First-principles data

Calculations on MgZn2In2O6 in R3m (+2.4% biaxial strain in the (0001) plane, other dimensions held) with TPSS yield a calculated smallest direct gap of 0.980 eV.